crystal & symmetry & case & functional & result \\
\hline
ThNI & Pnma & - & vdW-DF-cx & mass density 8.05 g/cm³; decomposition energy ΔE$_{d}$ (compound minus competing phases) 322 meV atom⁻¹ \\
KSb$_{3}$S$_{6}$ & C2/c & - & r²SCAN & mass density 3.52 g/cm³; cohesive energy 3.10 eV/atom \\
PtSnO$_{4}$(CO$_{2}$) & Pmn2$_{1}$ & spin-unpolarized & r²SCAN+rVV10 & mass density 6.50 g/cm³ \\
CaRu$_{2}$O$_{4}$ & P2$_{1}$/c & spin-unpolarized & r²SCAN & mass density 6.77 g/cm³; cohesive energy 5.34 eV/atom \\